Computed values

In<sub>3</sub>Al<sub>2</sub>P<sub>2</sub>Sb<sub>3</sub> (R3m) (+2.4% uniaxial strain parallel to [1-100]) was studied in r²SCAN, where its strain energy equals 4.075 meV per atom and its σ (uniaxial, tension positive) equals 1.892 GPa.